Computed values

1. amorphous Ga-Zn oxide (Ga:Zn = 2:1), O atom (bonded to 3 Ga; 3.48 Å from the defect) at an O vacancy (charge +2; the missing O was bonded to 2 Ga and 1 Zn; nearest metals Ga at 2.0 Å, Ga at 2.3 Å, Zn at 2.5 Å, Ga at 3.1 Å and Ga at 3.4 Å): DFT (r2SCAN) (remark: such values missed their lab check; a learned potential made the glass; includes a lasting rearrangement of the glass) ¹⁷O C_Q 5.20 MHz, η$_{Q}$ 0.19
2. non-crystalline In-Zn oxide of metal composition In:Zn = 1:5, O atom (bonded to 1 In and 3 Zn at 1.93 to 2.11 Å), defect-free quenched configuration #6: LAK on r2SCAN geometries (remark: such values missed their lab check; a learned potential made the glass) ¹⁷O C_Q 2.21 MHz